{"formula": "single gas-phase pair of neutral C and Cs atoms", "case": "lowest-energy state found, with respect to the isolated atoms", "xc": "scalar-relativistic CCSD(T)", "remark": "not checked against measurements", "interaction energy (1.6 Å apart) [eV]": 4.490, "interaction energy (1.8 Å apart) [eV]": 1.518, "interaction energy (2 Å apart) [eV]": 0.065, "interaction energy (2.2 Å apart) [eV]": -1.175}